DFT results

HSE06 gives Ti₃Ru [Pm3̄n, cubic] a calculated band gap E_g of 0.00 eV. PET-MAD-S 1.6 (machine-learned potential) gives Ag2Cu3 [I4/mmm] a Hill-averaged shear modulus G_H of 44.77 GPa, a VRH-averaged elastic modulus E of 118.9 GPa, a single-crystal elastic constant C11 of 186.1 GPa, a single-crystal elastic constant C12 of 68.78 GPa, a single-crystal elastic constant C13 of 101.2 GPa and a single-crystal elastic constant C33 of 125.7 GPa. r²SCAN gives In₄AlP₄Sb [Imm2, orthorhombic] (pressure: 1 GPa) a median energy of optical transitions of 4.328 eV. HSE06 predicts that BaGe4O9 [P321] (-0.8% biaxial strain in the (11-20) plane) has a calculated lowest direct band-gap energy E_dir of 5.264 eV.